| formula | symmetry | system | functional | remark | result |
|---|---|---|---|---|---|
| monoclinic IGZO (InGaZnO$_4$) | P2/m | Si-F pair (Si$_{Ga}$–F$_{i}$), row-wise ordering of Ga and Zn, pseudo-C1 defect with charge q = +1 and electron spin S = 1/2 | HSE | a lower, rearranged state exists | sum of F atomic spin populations 0.03 electrons; sum of Ga atomic spin populations -0.01 electrons; sum of In atomic spin populations 0.00 electrons; sum of O atomic spin populations 0.97 electrons; sum of Si atomic spin populations 0.00 electrons; sum of Zn atomic spin populations 0.01 electrons |
| cubic indium oxide | - | Ge-F pair (Ge$_{In}$–F$_{i}$), q = +1, S = 1/2, 6-fold coordinated In site with a mean O–In distance of 2.18 Å, approximate C1 symmetry | HSE | a lower, rearranged state exists | sum of F atomic spin populations 0.05 electrons; sum of Ge atomic spin populations -0.01 electrons; sum of In atomic spin populations -0.01 electrons; sum of O atomic spin populations 0.98 electrons |
| alpha-quartz silica | P3$_2$21 | F-H pair (F$_{O}$–H$_{i}$), q = +1, S = 1/2, approximately C1 symmetry | PBEsol on HSE06 geometries | this charge is never the stable one | sum of F atomic spin populations 0.00 electrons; sum of H atomic spin populations 0.70 electrons; sum of O atomic spin populations 0.27 electrons; sum of Si atomic spin populations 0.03 electrons |
| HfO2 | Pca21 | F on O's site, charge 0, spin 1/2, on the O site with 3 Hf at a mean 2.10 Å, about C1 symmetry | DD-PBE0 on HSE06 geometries | this charge is never the stable one; the electron may be partly the host's own | sum of F atomic spin populations 0.01 electrons; sum of Hf atomic spin populations 0.64 electrons; sum of O atomic spin populations 0.35 electrons |